DFT results

compound & symmetry & theory & result \\
\hline
CsCuUTe$_{4}$ & P2$_{1}$/m, #11 & r2SCAN+rVV10 & minimum Cu–Te interatomic distance 2.53 angstrom; minimum U–Te interatomic distance 2.96 angstrom; minimum Cs–Te interatomic distance 3.65 angstrom \\
Ni5SnAs & P4/mmm & r²SCAN & minimum Ni–As interatomic distance 2.32 angstrom; shortest Ni–Ni distance 2.61 angstrom; minimum Ni–Sn interatomic distance 2.61 angstrom \\
La$_{2}$TiNbN$_{5}$ & Cmc2$_{1}$, #36 & r²SCAN & minimum Ti–N interatomic distance 1.87 angstrom; minimum Nb–N interatomic distance 1.90 angstrom; minimum La–N interatomic distance 2.47 angstrom \\
Rb$_{3}$Rh$_{2}$H$_{9}$ & P6$_{3}$/mmc, #194 & r²SCAN & minimum Rh–H interatomic distance 1.59 angstrom; minimum Rb–H interatomic distance 2.97 angstrom \\
SnSbAs & P3m1 & r2SCAN+rVV10 & minimum Sn–As interatomic distance 2.86 angstrom; minimum Sb–As interatomic distance 2.93 angstrom \\
NpRu2 & Fd-3m & r²SCAN & shortest Ru–Ru distance 2.65 angstrom; minimum Np–Ru interatomic distance 3.11 angstrom \\
cotunnite-type barium bromochloride & - & r2SCAN+rVV10 & minimum Ba–Cl interatomic distance 3.09 angstrom; minimum Ba–Br interatomic distance 3.38 angstrom \\
Ra2CuO6H6 & P2_1/c & r2SCAN+U & minimum O–H interatomic distance 0.97 angstrom; minimum Cu–O interatomic distance 1.96 angstrom; minimum Ra–O interatomic distance 2.74 angstrom \\
Sc4Cu2AuZn & R-3m & r²SCAN & minimum Sc–Cu interatomic distance 2.76 angstrom; minimum Sc–Zn interatomic distance 2.85 angstrom; minimum Sc–Au interatomic distance 2.86 angstrom \\
LaScIn$_{2}$ & Fm$\bar{3}$m, #225 & r²SCAN & minimum La–In interatomic distance 3.26 angstrom; minimum Sc–In interatomic distance 3.26 angstrom \\
TaMnIrAl & F$\bar{4}$3m, #216 & r²SCAN & minimum Mn–Al interatomic distance 2.63 angstrom; minimum Ta–Ir interatomic distance 2.63 angstrom; minimum Ta–Mn interatomic distance 2.63 angstrom \\
ScMgNiRu & F-43m & r²SCAN & minimum Mg–Ni interatomic distance 2.70 angstrom; minimum Sc–Ni interatomic distance 2.70 angstrom; minimum Sc–Ru interatomic distance 2.70 angstrom \\
CsK2CuF6 & P21/c & r²SCAN & minimum Cu–F interatomic distance 1.89 angstrom; minimum K–F interatomic distance 2.60 angstrom; minimum Cs–F interatomic distance 2.79 angstrom \\
ordered Mg$_{0.75}$Zn$_{0.25}$Zr$_{3}$ & P4/mmm, #123 & r²SCAN & minimum Zr–Zn interatomic distance 3.07 angstrom; shortest Zr–Zr distance 3.07 angstrom; minimum Mg–Zr interatomic distance 3.14 angstrom \\
Pu2Ti2O5S2 & I4/mmm & r²SCAN & minimum Ti–O interatomic distance 1.80 angstrom; minimum Pu–O interatomic distance 2.46 angstrom; minimum Pu–S interatomic distance 2.86 angstrom \\
ordered CaSn$_{0.5}$Ge$_{0.5}$Se$_{2}$ & P2/m, #10 & r2SCAN+rVV10 & minimum Ca–Se interatomic distance 2.91 angstrom; minimum Ge–Se interatomic distance 2.91 angstrom; minimum Sn–Se interatomic distance 2.97 angstrom \\
LaRuIn$_{4}$ & Cmcm, #63 & r²SCAN & minimum Ru–In interatomic distance 2.66 angstrom; shortest In–In distance 2.94 angstrom; minimum La–In interatomic distance 3.35 angstrom \\
AcMgReO$_{6}$ & P312, #149 & r²SCAN & minimum Re–O interatomic distance 1.87 angstrom; minimum Mg–O interatomic distance 2.05 angstrom; minimum Ac–O interatomic distance 2.52 angstrom \\
La$_{6}$SbSe$_{3}$S$_{2}$ & C2/m, #12 & r2SCAN+rVV10 & minimum La–S interatomic distance 2.94 angstrom; minimum La–Se interatomic distance 2.99 angstrom; minimum La–Sb interatomic distance 3.11 angstrom \\
YRhBi & F$\bar{4}$3m, #216 & r²SCAN & minimum Rh–Bi interatomic distance 2.87 angstrom; minimum Y–Rh interatomic distance 2.87 angstrom \\
Nb$_{2}$Pd$_{9}$Cu & P4/mmm, #123 & r²SCAN & minimum Nb–Pd interatomic distance 2.66 angstrom; shortest Pd–Pd distance 2.75 angstrom; minimum Pd–Cu interatomic distance 2.77 angstrom \\
Mg$_{2}$Rh$_{3}$In$_{5}$ & C2/c, #15 & r²SCAN & minimum Rh–In interatomic distance 2.60 angstrom; minimum Mg–Rh interatomic distance 2.62 angstrom \\
TlMgMnCl$_{6}$ & P$\bar{3}$, #147 & r2SCAN+U+rVV10 & minimum Mg–Cl interatomic distance 2.41 angstrom; minimum Mn–Cl interatomic distance 2.43 angstrom; minimum Tl–Cl interatomic distance 2.65 angstrom \\
RbWCl$_{6}$ & C2/c, #15 & r2SCAN+U+rVV10 & minimum W–Cl interatomic distance 2.33 angstrom; minimum Rb–Cl interatomic distance 3.44 angstrom \\
CaCuSn$_{2}$ & Cmcm, #63 & r²SCAN & minimum Cu–Sn interatomic distance 2.71 angstrom; minimum Ca–Cu interatomic distance 3.16 angstrom \\
lanthanum titanium oxynitride & P2$_{1}$, #4 & r²SCAN & minimum Ti–N interatomic distance 1.85 angstrom; minimum Ti–O interatomic distance 1.97 angstrom; minimum La–O interatomic distance 2.39 angstrom \\
Zr$_{3}$Ni$_{4}$Ge$_{2}$ & P$\bar{6}$2m, #189 & r²SCAN & shortest Ni–Ni distance 2.45 angstrom; minimum Zr–Ni interatomic distance 2.48 angstrom; minimum Ni–Ge interatomic distance 2.50 angstrom \\
Pt$_{6}$CuGa & P4/mmm, #123 & r²SCAN & minimum Pt–Cu interatomic distance 2.74 angstrom; shortest Pt–Pt distance 2.74 angstrom; minimum Pt–Ga interatomic distance 2.75 angstrom \\
Sr$_{2}$In$_{2}$Bi$_{2}$P & C2/m, #12 & r2SCAN+rVV10 & minimum In–P interatomic distance 2.58 angstrom; minimum Sr–P interatomic distance 3.02 angstrom; minimum In–Bi interatomic distance 3.13 angstrom \\
Rb$_{3}$Ag$_{2}$CdCl$_{9}$ & P$\bar{3}$m1, #164 & r2SCAN+rVV10 & minimum Ag–Cl interatomic distance 2.52 angstrom; minimum Cd–Cl interatomic distance 2.57 angstrom; minimum Rb–Cl interatomic distance 3.59 angstrom \\
AuSnIrS$_{3}$ & Cmcm, #63 & r²SCAN & minimum Ir–S interatomic distance 2.35 angstrom; minimum Au–S interatomic distance 2.48 angstrom; minimum Sn–S interatomic distance 2.60 angstrom \\
Zr$_{2}$VFe$_{3}$ & R$\bar{3}$m, #166 & r²SCAN & minimum V–Fe interatomic distance 2.52 angstrom; minimum Zr–Fe interatomic distance 2.96 angstrom \\